Formula; Symmetry; System; Theory; Remark; Result
vanadium trialuminide; I4/mmm, #139; tI8 D0₂₂, shear loading on (010) toward [100], all other stresses relaxed; DFT (r2SCAN); -; minimum phonon frequency over q-points commensurate with a small supercell at a shear strain of 21% (excluding acoustic modes at Γ, imaginary given as negative) 2.27 THz
ruthenium metal; P6_3/mmc, #194; Al-Ti complex formed by replacing two Ru atoms with one Al and one Ti, 4.23 Å pair in a 96-site cell, parent sites 4.27 Å apart, 3 host atoms common to both first shells; PBEsol on rescaled r²SCAN geometries; the same calculation in r2SCAN missed its lab check on indium's pairs in Cu and Ag; pair binding energy (positive when binding is favorable) -0.330 eV
cation–anion codoped Pca2₁ ZrO2 (Al on 6.25% of cation sites, H on 3.12% of anion sites); -; cell relaxed to zero stress, single Zr30Al2O62H2 SQS, all units switched together through Pbcm, oxygen penetrating the cation planes; DFT (PBEsol); "the same calculation in r2SCAN+rVV10 missed its lab check; real films switch at far lower fields"; "E_c (intrinsic, max. path slope, forward) 14.1 MV/cm; E_c,int from the path's maximum slope, backward direction 13.3 MV/cm"
SiO2(101) (α-cristobalite, 4.9 single silanols/nm²); -; "band of the C-C stretch of CH bonded to two C and Ru (mixed with the bend of CH bonded to two C and Ru; the higher in wavenumber of 2 such; 2 modes per cell) at the reacting site before the step O-Ru(C5H5)* + H2O → O-Ru(OH)* + CpH (earlier: RuCp2 binds at O-H and loses Cp as CpH), slab model with a cell area of 1.6 nm²"; rev-vdW-DF2; such values missed their lab check in r2SCAN+rVV10; harmonic vibrational frequency (intensity-weighted average) 1341 cm^-1
O-covered ZrN(100) at a coverage of 19.1 O atoms/nm², starting from the clean surface; -; removal of one surface atom as NO(g), in-plane supercell area: 0.84 nm2; rev-vdW-DF2//r²SCAN+rVV10; "not checked against measurements; a rebuilt layer, which a real surface needn't reach; an upper bound; the slab may be too thin"; removal energy of the most easily removed site found, with surface species providing any ligands 3.51 eV
anatase TiO2(001) following replacement of oxygen by chlorine on the bare surface, 5.5 O/nm² removed and 2 Cl added per O; -; in-plane supercell area: 1.28 nm2; r²SCAN+rVV10; "a rebuilt layer, which a real surface needn't reach; the starting surface has a lower form"; "mean Bader charge of added Cl bonded to 1 Ti -0.52 e; mean length of the Cl-Ti bonds formed by added Cl with Ti coordination number 1 2.192 Å"
a bilayer of SnSSe (Se-Sn-S from the bottom) on SnS2 in AbC CbA stacking; -; sites lettered from the bottom, anions in capitals, strained to a common lattice; HSE06-D3(BJ) on r²SCAN+rVV10 geometries; not checked against measurements; electrostatic potential jump from the vacuum below to the vacuum above -343.6 mV
a shorted capacitor of tetragonal (P4mm) BaTiO3 (001) between Fe(001) electrodes; -; 16 cation planes thick, ending in TiO2 below and BaO above, bcc Fe strained to fit the film, abrupt single-domain model, polarized away from the top interface, reached by spontaneous reversal from the opposite polarity; RPBE on r²SCAN+rVV10 geometries; "not checked against measurements; carriers spilled into the film in r2SCAN+rVV10, so barriers and fields reflect a pinned band edge, not the interface"; electric field across the film thickness (negative when opposing the polarisation) -0.2 MV/cm
diamond cubic silicon; Fd-3m, #227; substitutional selenium paired with substitutional selenium, charge +1, spin 1/2, about D3d symmetry, nucleus: Si with 4 Si at 2.35 to 2.36 Å, 4.41 Å from the atom with the most spin, mean of 6 alike; r²SCAN on HSE06 geometries; "probably depends on the cell's size; sensitive to the k-mesh"; N↑ − N↓ in the atom's Voronoi cell 0.002 electrons
titanium disilicide; Cmcm, #63; vacancy-assisted gallium migration, replacing silicon, paired with a silicon vacancy, with a < c < b; optB86b-vdW on r²SCAN geometries; "not checked against measurements; activation energies built on it missed their lab check"; "migration barrier E_m (∥ [100]) 0.63 eV; upper-bound migration barrier for diffusion in the (010) plane 0.64 eV; upper bound on the barrier to 3D long-range migration, E_m 1.78 eV; peak energy of the highest impurity–vacancy exchange step, measured from the most strongly bound impurity–vacancy pair 0.38 eV"
regular As–As bond with a single additional S atom, near the Al2O3/As-terminated In0.5Ga0.5As(001) interface; -; 1.2 Å into the In0.5Ga0.5As from its upper (001) interface with Al2O3, arsenic-terminated (interface 1); DFT (r2SCAN); "one site in one model; the passivant doesn't stay bonded at the defect; includes a wider rearrangement of the stack; not checked against measurements"; "dissociation energy for release of a free S atom, defect charge q = +1 in both initial and final states 3.97 eV; dissociation energy for release of a free S atom, defect charge q = 0 in both initial and final states 3.63 eV; E_bind(S) (relative to the isolated atom, ε_F at the VBM of In0.5Ga0.5As, positive if exothermic) 3.64 eV; energy gain on capture of a neutral S atom from vacuum (Fermi level at the centre of the In0.5Ga0.5As gap, positive if exothermic) 3.63 eV; energy cost of removing the bound S as a free atom with E_F at the conduction band edge of In0.5Ga0.5As 3.63 eV"
beta-silicon nitride; -; nitrogen monovacancy paired with hafnium at the silicon position, N site with Si coordination number 3 and average bond distance 1.73 Å, supercell moment 1 μB for charge +2, 0 μB for charge +1; HISS; "one charge is never the lowest (negative U); this method missed its lab check"; "(2+/+) CTL above the VBM 0.68 eV; (2+/+) CTL below the CBM 5.95 eV"
diamond (carbon); -; substitutional mercury, charge +1, spin 3/2, about Td symmetry, nucleus: C with 4 C at 1.52 to 1.55 Å, 2.27 Å from the atom with the most spin, mean of 12 alike; r²SCAN on HSE06 geometries; in a test radical the isotropic part was over 25% off the all-electron value; "isotropic HFCC for ¹³C 11.6 MHz; anisotropic ¹³C HFC A_aniso (A∥ = A_iso + 2A_aniso) 1.77 MHz"
sapphire (aluminum oxide); -; zinc at the aluminum position paired with carbon at the oxygen position, charge +1, C1 symmetry, local vibrational mode: the only one; DFT (r2SCAN); "its lab check passed, but had no case like this; may lie within the host's longitudinal optical band"; change in harmonic wavenumber when the defect's carbon-12 atom is replaced by carbon-13 -15.5 cm^-1
isolated Cr adatom on free-standing 1H-phase monolayer MoS2 with one S vacancy in the top surface, strained biaxially by +4% (tensile); -; -; HSE06+rVV10 on r²SCAN+rVV10 geometries; the same calculation in r2SCAN+rVV10 missed its lab check; "adsorption energy at the most stable site, relative to the isolated atom (positive = bound) 3.35 eV; energy of the lowest-energy site referenced to the adatom on the pristine sheet -1.47 eV"
reaction Cu(cyclo[CH2CH2CHCHCH2CHCHCH])(hfac)* → Cu(hfac)* + cyclo[CH2CH2CHCHCH2CHCHCH]* on Al/Cu-terminated η2-CuAl(001) (axes b < c < a); -; hfac: hexafluoroacetylacetonate; harmonic transition-state theory on RPBE//rev-vdW-DF2; "close to its periodic image, so may depend on the cell's size; no saddle, and the path may rise further"; "log₁₀ of the forward rate constant k_f (s⁻¹) at 200 °C 11.8; log₁₀ of the forward rate constant k_f (s⁻¹) at 300 °C 12.0; log₁₀ of the forward rate constant k_f (s⁻¹) at 400 °C 12.1"
thermal ALD of CuAl2 on Al/Cu-terminated θ-CuAl2(101) from Cu(P(CH3)3)Cp, then Al(N(CH3)2)3, then H2; -; doses: 10 Pa for 2 s then 100 Pa for 10 s then 100 Pa for 10 s, with 5 s purges; a mean-field microkinetic model on rev-vdW-DF2 (worse than guessing on published processes); "this model missed its lab check; the precursor already loosens a ligand as it lands; the model has no sink for the precursor's carbon, so any that stays limits growth; saturation is unsure, as dense layers rebuild the surface; no growth of CuAl2, with solid C favoured; that may be false, as this functional puts deposition too far uphill"; "net Al deposition per ALD cycle at 100 °C 0.00 atoms/nm²; net Cu deposition per ALD cycle at 100 °C 0.036 atoms/nm²"
bilayer of GaSe-type In2SSe (S-In-In-Se from the bottom) in AbbA AccA stacking; -; stacking order: bottom → top, anions: uppercase; HSE06-D3(BJ) on r²SCAN+rVV10 geometries; "not checked against measurements; sensitive to the layer spacing, which this method didn't relax"; energy vs. the AbbA BaaB stacking 124.20 meV per unit cell
amorphous In-Ga-O with In:Ga = 1:5; -; metal with a share of the trapped electrons at an O vacancy (charge 0); DFT (r2SCAN); "such values missed their lab check, which had only other elements; a learned potential made the glass; some sites include a lasting rearrangement of the glass"; "mean magnitude of the ¹¹⁵In quadrupolar coupling constant C_Q over 11 sites where that atom is In 294 MHz; ¹¹⁵In quadrupole coupling e²qQ/h (C_Q), smallest magnitude among 11 sites occupied by In 185 MHz; max abs(C_Q) for ¹¹⁵In over 11 sites where that atom is In 395 MHz; 1σ scatter of absolute ¹¹⁵In C_Q values over 11 sites occupied by In 68 MHz; unsigned ¹¹⁵In QCC (C_Q), avg. of the 7 sites with In–O CN of 4 293 MHz; unsigned ¹¹⁵In QCC (C_Q), avg. of the 3 sites with In–O CN of 5 291 MHz"
zb-AlN:Be,Ti with Be on 8.33% and Ti on 8.33% of cation sites; -; fully relaxed Al40Be4Ti4N48 supercell, one special quasi-random structure; DFT-LDA; not checked against measurements; energy relative to the wurtzite phase 32.9 meV per formula unit
Ga2O3 (amorphous); -; "O atom (neighbours Ga at 1.86 Å (which has 4 O), Ga at 1.93 Å (5 O), Ga at 2.02 Å (5 O); 2.68 Å from the defect) at an O vacancy with one H 2.9 Å away (charge 0; as H on metal; the missing O was bonded to 3 Ga; the metals nearest to the vacant site are Ga at 1.4 Å, Ga at 1.8 Å, Ga at 2.6 Å, Ga at 3.4 Å and Ga at 3.5 Å)"; HSE06 on r²SCAN geometries; "a learned potential made the glass; this form is never the stable one in HSE06"; "s-orbital spin population in the atom's PAW sphere 0.010 electrons; atomic p spin population (PAW sphere) 0.113 electrons"
amorphous Ga-Zn-O with Ga:Zn = 5:1; -; "O atom (neighbours Ga at 1.87 Å (which has 4 O), Ga at 1.88 Å (4 O), Zn at 1.93 Å (4 O); 2.53 Å from the defect) at an O vacancy (charge 0; the missing O was bonded to 2 Ga and 1 Zn; nearest metals Ga at 1.6 Å, Ga at 1.6 Å, Zn at 2.3 Å, Ga at 2.9 Å and Ga at 3.2 Å)"; r²SCAN ΔSCF; "not checked against measurements; a learned potential made the glass"; O 1s core-level binding energy shift relative to the O average in the defect-free film 0.31 eV
monoclinic zirconium dioxide; -; silicon at the zirconium position paired with silicon at the zirconium position, in the q = 0 charge state; DFT (r2SCAN); -; "atoms-in-molecules (AIM) charge of one oxygen atom 2.8 Å from the defect's center -1.41 e; atoms-in-molecules (AIM) charge of one oxygen atom 2.9 Å from the defect's center -1.49 e; atoms-in-molecules (AIM) charge of one zirconium atom 3.1 Å from the defect's center 2.65 e; atoms-in-molecules (AIM) charge of one oxygen atom 3.4 Å from the defect's center -1.44 e; atoms-in-molecules (AIM) charge of one oxygen atom 3.5 Å from the defect's center -1.28 e; atoms-in-molecules (AIM) charge of one oxygen atom 3.9 Å from the defect's center -1.28 e"
a-InGaZnO (In:Ga:Zn = 1:4:1); -; Ga atom (bonded to 4 O at 1.80 to 1.90 Å) (the higher in coupling of 2 such), quenched structure 8, no defects; LAK on r²SCAN geometries; "such values missed their lab check; a learned potential made the glass"; C_Q(⁷¹Ga) 25.3 MHz